Simulation summary

1. gas-phase dissociative ionization e⁻ + BH2(OMe) → BH(OMe) + H⁺ + 2 e⁻: PBE0-D3(BJ)//ωB97X-D3(BJ) (remark: not checked against measurements) E$_{th}$ (thermochemical, 0 K) 17.89 eV
2. gas-phase ion-pair formation e⁻ + TaCl(OMe) → Ta(OMe)⁺ + Cl⁻ + e⁻: r²SCAN-D4//ωB97X-D3(BJ) (remark: not checked against measurements; a ground state's spin is unsure) E$_{th}$ (thermochemical, 0 K) 8.36 eV
3. the gas-phase dissociative ionization e⁻ + HfH2Cl → HfH2 + Cl⁺ + 2 e⁻: B2GP-PLYP-D3(BJ)//ωB97X-D3(BJ) (remark: not checked against measurements) E$_{th}$ (thermochemical, 0 K) 18.41 eV
4. loss of neutral SH on electron ionization of gas-phase Sc(SH) to leave Sc⁺ and 2 free electrons: CCSD(T)//ωB97X-D3(BJ) (remark: not checked against measurements; a ground state's spin is unsure) E$_{th}$ (thermochemical, 0 K) 9.74 eV
5. gas-phase ion-pair formation e⁻ + SiMe3(OCH2CF3) → SiMe3⁺ + OCH2CF3⁻ + e⁻: PBE0-D3(BJ)//ωB97X-D3(BJ) (remark: not checked against measurements) E$_{th}$ (thermochemical, 0 K) 8.75 eV
6. loss of Br⁻ from SiFBr$_{3}$ on gas-phase electron attachment to leave neutral SiFBr$_{2}$: B2GP-PLYP-D3(BJ)//ωB97X-D3(BJ) (remark: not checked against measurements) E$_{th}$ (thermochemical, 0 K) 0.64 eV
7. reaction InH(NH$_{2}$)(g) + e⁻ → InH(g) + NH$_{2}$⁺(g) + 2e⁻: PBE0-D3(BJ)//ωB97X-D3(BJ) (remark: not checked against measurements) E$_{th}$ (thermochemical, 0 K) 12.73 eV
8. the gas-phase dissociative ionization e⁻ + PH2(NEt2) → PH(NEt2) + H⁺ + 2 e⁻: PBE0-D3(BJ)//ωB97X-D3(BJ) (remark: not checked against measurements) E$_{th}$ (thermochemical, 0 K) 16.59 eV
9. dissociative electron attachment to gas-phase SeHI yielding SeH⁻ + I: ωB97M-V//ωB97X-D3(BJ) (remark: not checked against measurements) E$_{th}$ (thermochemical, 0 K) -0.48 eV
10. gas-phase DI channel e⁻ + GaH$_{2}$F → 2e⁻ + GaHF⁺ + H: CCSD(T)//ωB97X-D3(BJ) (remark: not checked against measurements) E$_{th}$ (thermochemical, 0 K) 11.30 eV
11. gas-phase ion-pair formation e⁻ + SiCl2(OEt) → SiCl(OEt)⁺ + Cl⁻ + e⁻: CCSD(T)//ωB97X-D3(BJ) (remark: not checked against measurements) E$_{th}$ (thermochemical, 0 K) 8.13 eV
12. reaction SiCl$_{3}$(SH)(g) + e⁻ → SiCl$_{3}$⁻(g) + SH(g): CCSD(T)//ωB97X-D3(BJ) (remark: not checked against measurements) E$_{th}$ (thermochemical, 0 K) 0.91 eV
13. gas-phase ion-pair formation e⁻ + SnMe3(OPh) → SnMe3⁺ + OPh⁻ + e⁻: ωB97M-V//ωB97X-D3(BJ) (remark: not checked against measurements) E$_{th}$ (thermochemical, 0 K) 7.05 eV
14. the gas-phase dissociative electron attachment e⁻ + HSO2 → S(O)H + O⁻: CCSD(T)//ωB97X-D3(BJ) (remark: not checked against measurements) E$_{th}$ (thermochemical, 0 K) 2.35 eV
15. the gas-phase dissociative electron attachment e⁻ + SiMe3(OPh) → SiMe2(OPh)⁻ + CH3: PBE0-D3(BJ)//ωB97X-D3(BJ) (remark: not checked against measurements) E$_{th}$ (thermochemical, 0 K) 2.59 eV
16. the gas-phase ion-pair formation e⁻ + AlH2(iBu) → AlH2⁻ + iBu⁺ (rearranged) + e⁻: ωB97M-V//ωB97X-D3(BJ) (remark: not checked against measurements) E$_{th}$ (thermochemical, 0 K) 8.64 eV
17. the gas-phase dissociative ionization e⁻ + Mo(NtBu)H2 → Mo(NtBu)H + H⁺ + 2 e⁻: B2GP-PLYP-D3(BJ)//ωB97X-D3(BJ) (remark: not checked against measurements) E$_{th}$ (thermochemical, 0 K) 16.39 eV
18. ion-pair production in the gas phase (e + HOCO → CO$_{2}$⁺ + H⁻ + e), parent molecule: hydroxyformyl radical: CCSD(T)//ωB97X-D3(BJ) (remark: not checked against measurements) E$_{th}$ (thermochemical, 0 K) 12.96 eV
19. gas-phase electron-impact dissociative ionization Nb(O)H3 + e⁻ → H⁺ + Nb(O)H2 + 2e⁻: B2GP-PLYP-D3(BJ)//ωB97X-D3(BJ) (remark: not checked against measurements) E$_{th}$ (thermochemical, 0 K) 16.45 eV
20. gas-phase dissociative ionization e⁻ + InMe2(NCO) → InMe2 + NCO⁺ + 2 e⁻: B2GP-PLYP-D3(BJ)//ωB97X-D3(BJ) (remark: not checked against measurements) E$_{th}$ (thermochemical, 0 K) 16.01 eV
21. gas-phase dissociative ionization e⁻ + InMe2(Me-amd) → InMe(Me-amd) + CH3⁺ + 2 e⁻, Me-amd: N,N'-dimethylacetamidinato: r²SCAN-D4//ωB97X-D3(BJ) (remark: not checked against measurements) E$_{th}$ (thermochemical, 0 K) 12.64 eV
22. gas-phase dissociative electron attachment e⁻ + InMe(NH3) → In(NH3) + CH3⁻: PBE0-D3(BJ)//ωB97X-D3(BJ) (remark: not checked against measurements) E$_{th}$ (thermochemical, 0 K) 2.25 eV
23. gas-phase dissociative electron attachment e⁻ + Ti(allyl)Cl3 → TiCl3⁻ + allyl: PBE0-D3(BJ)//ωB97X-D3(BJ) (remark: not checked against measurements) E$_{th}$ (thermochemical, 0 K) -0.32 eV
24. the gas-phase dissociative electron attachment e⁻ + AsH2(OiPr) → AsH2⁻ + OiPr: ωB97M-V//ωB97X-D3(BJ) (remark: not checked against measurements) E$_{th}$ (thermochemical, 0 K) 1.63 eV
25. the gas-phase dissociative ionization e⁻ + MoBr(CO) → MoBr + CO⁺ + 2 e⁻: B2GP-PLYP-D3(BJ)//ωB97X-D3(BJ) (remark: not checked against measurements) E$_{th}$ (thermochemical, 0 K) 15.47 eV
26. gas-phase dissociative electron attachment e⁻ + Mo(O)EtCl → Mo(O)Et + Cl⁻: PBE0-D3(BJ)//ωB97X-D3(BJ) (remark: not checked against measurements; a ground state's spin is unsure) E$_{th}$ (thermochemical, 0 K) 1.00 eV
27. loss of Br⁻ from TiCl$_{3}$Br on gas-phase electron attachment to leave neutral TiCl$_{3}$: B2GP-PLYP-D3(BJ)//ωB97X-D3(BJ) (remark: not checked against measurements) E$_{th}$ (thermochemical, 0 K) 0.18 eV
28. the gas-phase dissociative electron attachment e⁻ + SeH(NHMe) → Se(NHMe)⁻ + H: CCSD(T)//ωB97X-D3(BJ) (remark: not checked against measurements) E$_{th}$ (thermochemical, 0 K) 1.37 eV
29. gas-phase DI channel e⁻ + GaCl(AsH$_{3}$) → 2e⁻ + Ga(AsH$_{3}$)⁺ + Cl: CCSD(T)//ωB97X-D3(BJ) (remark: not checked against measurements) E$_{th}$ (thermochemical, 0 K) 10.08 eV
30. gas-phase dissociative ionization e⁻ + Mg(vinyl)Cl → MgCl⁺ + C2H3 + 2 e⁻: B2GP-PLYP-D3(BJ)//ωB97X-D3(BJ) (remark: not checked against measurements) E$_{th}$ (thermochemical, 0 K) 10.76 eV
31. gas-phase ion-pair formation e⁻ + Si(NMe2)3(OEt) → Si(NMe2)3⁺ + OEt⁻ + e⁻: PBE0-D3(BJ)//ωB97X-D3(BJ) (remark: not checked against measurements) E$_{th}$ (thermochemical, 0 K) 8.38 eV
32. the gas-phase dissociative ionization e⁻ + SeMe(CF3) → Se(CF3) + CH3⁺ + 2 e⁻: B2GP-PLYP-D3(BJ)//ωB97X-D3(BJ) (remark: not checked against measurements) E$_{th}$ (thermochemical, 0 K) 12.52 eV